Calculated properties

1. Ir(acac)(CO)2* → Ir(CH3C(O)CC(CH3)O)(CO)2* + H* on Ir(211) with 7.7 preadsorbed O atoms per nm², 1.82 nm² cell, acac: acetylacetonate: harmonic transition-state theory on RPBE//rev-vdW-DF2 (remark: may be too fast, as any rise to the separated fragments isn't counted) log10 of the reactive sticking probability at 300 °C, assuming no blocking by the layer -30.7
2. N1 Nb1 [P-6m2, hexagonal], vacancy-mediated migration of Ge, on N's site, paired with a vacancy of N, rich limits set by the pure elements or spontaneous vacancies, ignoring other compounds: r²SCAN (remark: this method missed its lab check; a structure wasn't relaxed in its final electronic state; diffusion in real samples may be far faster) activation energy of diffusion with equilibrium vacancies, Nb-rich 5.62 eV, activation energy of diffusion with equilibrium vacancies, N-rich 8.28 eV
3. 3C-SiC, P_Si–H_i center, 3C polytype, charge 0, C3v symmetry, local vibrational mode: the 2nd highest of 4 found about its light atoms: PBEsol at r2SCAN's lattice (remark: the defect has a further local mode, which wasn't calculated) harmonic vibrational frequency 1359 cm^-1
4. bare (111)-oriented silver surface, surface Ag atom (bonded to 9 Ag, and to C of the adsorbate; 0.1 Å above the adsorbate-free surface's top heavy atom) beside the adsorbed product of the step ZnEt2 → ZnEt* + Et*, coverage 0.87 per nm²: PBEsol ΔSCF on r2SCAN+rVV10 geometries (remark: its lab check passed, but had no case like this; the product may have lower forms) BE(Ag 3d5/2) relative to the Fermi edge with single-line experimental calibration 368.15 eV, Ag 3d5/2 chemical shift referenced to the substrate's own Ag 3d5/2 line -0.16 eV
5. Pca2₁ HfO2 with Sc on 12.5% and W on 6.25% of the cation sites, stress-free, one quasi-random Hf26Sc4W2O64 cell, single domain, axis 1 the long one and 3 along the polarization as counted from fluorite: r2SCAN+rVV10 (remark: not checked against measurements) piezoelectric coefficient e33 -1.59 C m⁻², piezoelectric coefficient e31 -2.20 C m⁻², piezoelectric coefficient e32 -1.68 C m⁻², piezoelectric coefficient e15 -0.38 C m⁻², piezoelectric coefficient e24 0.58 C m⁻²
6. interstitial hydrogen near the interface between amorphous Al2O3 and bixbyite In2O3(001), 2.1 Å into the bixbyite In2O3 from interface 1, bonded to 1 O at charge +1, bonded to 1 In at charge -1, Fermi level at the VBM of bixbyite In2O3, against H2 molecules: HSE06 (remark: one site in one model; its depth differs with its charge; not checked against measurements) formation energy of the defect with charge q = +1 -2.88 eV
7. the reaction SiH3N(CH3)2* → SiH2N(CH3)2* + H* on Si-terminated tetragonal WSi2(112) precovered with 14.5 Si per nm², 1.24 nm² cell: rev-vdW-DF2 (remark: this method missed its lab check on clean surfaces' barriers; the search may have missed a lower arrangement of the layer; it binds differently on the clean surface) transition-state energy relative to that on the clean surface, both referenced to the gas phase 0.57 eV
8. ordered In0.25Al0.75As [P-43m, cubic], Cd_Al defect, an ordered alloy: r²SCAN number of unpaired spins in charge state 0 1, number of unpaired spins in charge state -1 0.0, μ_Cd in the PAW sphere at defect charge state q = 0 0.03 Bohr magnetons